Calculated properties

| formula | symmetry | case | theory | remark | A(¹¹⁵In) principal value (smallest in magnitude) [MHz] | intermediate-magnitude principal value of the ¹¹⁵In hyperfine tensor [MHz] | largest-magnitude principal component of the indium-115 hyperfine interaction [MHz] |
|---|---|---|---|---|---|---|---|
| InGaZnO$_4$ | P2/m | complex formed by an Al-on-Ga substitution and the O self-interstitial, Ga and Zn ordered in rows, charge +1, spin 1/2, about Cs symmetry, nucleus: In with 6 O at 2.09 to 2.27 Å, 3.01 Å from the atom with the most spin, mean of 2 alike | HSE06 | the isotropic part lacks core polarization | -57.7 | -75.3 | -77.5 |